Calculated properties

w-aluminum nitride, hydrogen–nitrogen defect pair (H_i–N_i), charge +1, spin 1/2, about C1 symmetry, nucleus: N with 4 Al at 1.85 to 1.90 Å, 2.77 Å from the atom with the most spin; r2SCAN on HSE06 geometries (remark: in a test radical the isotropic part was over 25% off the all-electron value); isotropic hyperfine parameter A_iso of ¹⁴N: 4.49 MHz; ¹⁴N anisotropic hyperfine constant b (A∥ = a + 2b): 1.56 MHz
beta-Si3N4 [P63/m], C on N's site next to C on Si's site, charge +2, spin 1/2, on the N site with 3 Si at a mean 1.73 Å, about Cs symmetry, nucleus: N with 1 C at 1.44 Å and 2 Si at 1.74 Å, 1.44 Å from the atom with the most spin; DD-PBE0 on HSE06 geometries; isotropic hyperfine parameter A_iso of ¹⁴N: -6.29 MHz; ¹⁴N anisotropic hyperfine constant b (A∥ = a + 2b): 2.18 MHz; quadrupolar coupling constant C_Q for nitrogen-14: -3.97 MHz; spin density integrated over the atom's Voronoi cell: 0.036 electrons
wurtzite gallium nitride, arsenic atom occupying a nitrogen lattice site (As_N), charge +1, spin 1/2, about C1 symmetry, nucleus: N with 4 Ga at 1.93 to 1.97 Å, 3.2 Å from the atom with the most spin; HSE06 hybrid DFT; isotropic hyperfine parameter A_iso of ¹⁴N: 8.92 MHz; ¹⁴N anisotropic hyperfine constant b (A∥ = a + 2b): 4.78 MHz; spin density integrated over the atom's Voronoi cell: 0.091 electrons; PAW-sphere s spin population of the atom: 0.004 electrons; p-orbital spin population in the atom's PAW sphere: 0.065 electrons
sinoite (disilicon dinitride oxide), aluminum atom occupying a silicon lattice site (Al_Si), charge 0, spin 1/2, about C1 symmetry, nucleus: N with 2 Si at 1.76 Å and 1 Al at 1.93 Å, with the most spin; HSE06 hybrid DFT; isotropic hyperfine parameter A_iso of ¹⁴N: 24.7 MHz; ¹⁴N anisotropic hyperfine constant b (A∥ = a + 2b): 36.8 MHz; quadrupolar coupling constant C_Q for nitrogen-14: 4.65 MHz; η_Q: 0.40; spin density integrated over the atom's Voronoi cell: 0.781 electrons; PAW-sphere s spin population of the atom: 0.019 electrons
bixbyite In2O3 [Ia-3], Ge on In's site next to N on O's site, charge +3, spin 1/2, on the In site with 6 O at a mean 2.19 Å, about C1 symmetry, nucleus: N with 1 O at 1.35 Å and 1 Ge at 1.87 Å, part of the defect and with the most spin; r2SCAN on HSE06 geometries (remark: in a test radical the isotropic part was over 25% off the all-electron value); isotropic hyperfine parameter A_iso of ¹⁴N: 51.7 MHz; ¹⁴N anisotropic hyperfine constant b (A∥ = a + 2b): 36.4 MHz